low-cristobalite SiO2(101) (single-silanol coverage: 4.9 nm⁻²), band of the antisymmetric C-H stretch of CH3 bonded to Si (4 modes per cell) at the reacting site after the step O-H* + SiMe3(OMe) → O-SiMe2(OMe)* + CH4, in-plane cell area of 1.6 nm²; r²SCAN+rVV10 (remark: the product may have lower forms); average bond length for the stretching mode 1.094 Å; k_∥ (Cartesian, interatomic, along the bond) 30.2 eV/Å²